HSE predicts that Si on the Ge site (site 1 of 3) in Ge7 Ni12 Pt2 (P-6) (1 in 14) (remark: doubtful: it includes the strain energy of another functional's geometry) has a substitutional energy of -0.63 eV.
GGA-PBEsol gives Pb on the Sn site in Co1 Sn1 Ti1 (Pnma) (1 in 8) a substitutional energy of 0.90 eV.
r²SCAN gives Hg on the Ga site in Fe3 Ga2 (R-3m) (1 in 14) (remark: doubtful: the reference from which the result counts may be unsound) a substitutional energy of 1.41 eV.
GGA-PBEsol predicts that Bi on the Po site in H4 La2 Po1 (R-3m) (1 in 4) has a substitutional energy of 1.55 eV.
GGA-PBEsol gives In on the Ca site (site 2 of 3) in Ca3 Hf4 O12 Sr1 (Pm) (1 in 6) a substitutional energy of 5.19 eV.
SCAN+rVV10 gives Ge on the P site (site 3 of 3) in As1 B5 P3 Sb1 (R3m) (1 in 12) (remark: doubtful: it includes the strain energy of another functional's geometry) a substitutional energy of 1.56 eV.
HSE predicts that S substituting for Se (4-fold site) in NaSe2 (I-42d) (1 in 32) (remark: doubtful: it includes the strain energy of another functional's geometry) has a substitutional energy of 0.07 eV.
r²SCAN predicts that Si on the Pd site (site 1 of 2) in D022 TaPd<sub>3</sub> (1 in 27) has a substitutional energy of 0.27 eV.
PET-OMat-S (machine-learned potential) gives Cu on the Ni site in B1 Co2 Ni1 (C2) (1 in 8) a substitutional energy of 0.52 eV.
DFT-LDA gives Si on the Se site (site 1 of 2) in 4Hb-tantalum diselenide (P6<sub>3</sub>/mmc) (1 in 24) (remark: doubtful: it includes the strain energy of another functional's geometry) a substitutional energy of 2.00 eV.
HSE predicts that Ba on the Hf site in Ge1 Hf2 (I4/mcm) (1 in 16) (remark: doubtful: it includes the strain energy of another functional's geometry) has a substitutional energy of 4.51 eV.
HSE predicts that Ti on the Ta site (site 1 of 2) in Al1 Mo1 N2 Ta2 (P2<sub>1</sub>/m) (1 in 8) has a substitutional energy of -1.45 eV.
r2SCAN+D4 predicts that Tl substituting for Hg in Hg3AsS4Br (P63mc) (1 in 12) has a substitutional energy of 0.36 eV.
PET-OMat-S (machine-learned potential) gives Li substituting for Cu (site 9 of 10) in AgCu19 (P-1) (1 in 38) a substitutional energy of -0.23 eV.
GGA-PBEsol predicts that Ru on the Ir site in Cr1 Ga2 Ir1 (Fm-3m) (1 in 8) has a substitutional energy of -0.06 eV.
DFT-LDA predicts that Al on the Sn site (site 1 of 2) in Fe1 Mn2 Sn3 (Cmmm) (1 in 18) (remark: doubtful: it includes the strain energy of another functional's geometry) has a substitutional energy of -0.20 eV.
r²SCAN predicts that Zn substituting for Al in IrCuAl2 (Fm-3m) (1 in 16) has a substitutional energy of 0.78 eV.
MACE-MPA-0 (machine-learned potential) gives As on the O site (3-fold site) in Al1 In2 O6 Sc1 (C2/m) (1 in 24) a substitutional energy of 6.01 eV.
r²SCAN predicts that Pb on the Ga site (10-fold site) in Ga4 Pd1 Sc1 (P2<sub>1</sub>/m) (1 in 16) has a substitutional energy of 0.85 eV.
DFT-LDA gives Cl on the S site in S2 Sc4 Zn1 (P2<sub>1</sub>/m) (1 in 8) (remark: doubtful: it includes the strain energy of another functional's geometry) a substitutional energy of 1.14 eV.
GGA-PBEsol predicts that Bi on the Te site (4-fold site) in Mo1 S4 Sn3 Te4 (Cm) (1 in 8) has a substitutional energy of 0.36 eV.
r2SCAN+rVV10 predicts that Ga on the Pb site in Br2 Cl2 In2 Pb1 (P-1) (1 in 5) has a substitutional energy of 0.99 eV.
HSE gives Sb on the P site (4-fold site) in P3 Rb1 Zn4 (R-3m) (1 in 12) a substitutional energy of 0.89 eV.
MS-PBEl predicts that Si on the Ge site in Ba2 Ge3 Mg6 (P31m) (1 in 9) (remark: doubtful: the cell isn't fully relaxed) has a substitutional energy of 0.44 eV.
HSE predicts that Sn on the Cd site (site 4 of 4) in ordered Cd<sub>0.5</sub>Zn<sub>0.5</sub>O (Cm) (1 in 8) (remark: doubtful: it includes the strain energy of another functional's geometry) has a substitutional energy of 0.23 eV.
GGA-PBEsol gives Hf on the Ti site (next to 1 Ti, 12 V and 3 Zr) in ordered Zr<sub>0.25</sub>Ti<sub>0.75</sub>V<sub>2</sub> (P3m1) (1 in 9) a substitutional energy of -0.24 eV.
GGA-PBEsol predicts that Pb on the As site (5-fold site) in Ag4 As3 Ba2 Sb1 (C222) (1 in 9) has a substitutional energy of 1.05 eV.
SevenNet-0 (machine-learned potential) predicts that Sn on the Mo site in Cr1 Mo1 N5 W3 (P3m1) (1 in 4) has a substitutional energy of 2.61 eV.
vdW-DF2 predicts that C on the B site in B1 Hf2 Ru6 (Fm-3m) (1 in 4) has a substitutional energy of 0.41 eV.
MACE-MPA-0 (machine-learned potential) gives Cd on the Ga site (2-fold site) in Ga4 Ni1 Sc1 (P2<sub>1</sub>/m) (1 in 16) a substitutional energy of 0.61 eV.
PET-OMat-S+D3(BJ) (machine-learned potential) gives Ge on the P site in Ag2 Ba1 P2 Sr1 (P-3m1) (1 in 8) a substitutional energy of 1.24 eV.
GGA-PBEsol predicts that Nb substituting for Zr (6-fold site) in Zr3Ge2SiN8 (Imm2) (1 in 6) has a substitutional energy of 1.37 eV.